We ran vdW-DF3-opt2 on Ge2SbTe2 [R3m] and found that its formation enthalpy is -0.1 eV atom⁻¹.
We ran GGA-PBEsol on scheelite-type ThGeO4 and found that its formation enthalpy is -2.8 eV atom⁻¹.
We ran r2SCAN+D4 on Li3AgTe4F20 [I-4] and found that its formation enthalpy is -2.4 eV atom⁻¹.
We ran GGA-PBE on La3Ag3Bi4 [I-43d] and found that its formation enthalpy is -0.7 eV atom⁻¹.
We ran r2SCAN+D4 on NbI3 [Pmmn] and found that its formation enthalpy is -0.6 eV atom⁻¹.
We ran HSE on ordered MnSe0.5S0.5 [P-6m2] and found that its formation enthalpy is -1.1 eV atom⁻¹.
We ran r2SCAN+U on MnOs2O6 [P312] and found that its formation enthalpy is -1.4 eV atom⁻¹.
When MgSc2S4 [Fd-3m] is calculated with HSEsol, the formation enthalpy is -2.0 eV atom⁻¹.